Task: estimate the LDA result for Pt7Au (Fm-3m) (remark: doubtful).
Answer: mixing enthalpy (reference states: Pt and Au, both in space group Fm-3m) 24.78 meV per atom

Q: What does PBEsol give for Pt3Au (Pm-3m) (remark: doubtful)?
A: The mixing enthalpy (reference states: Pt and Au, both in space group Fm-3m) is 57.51 meV per atom.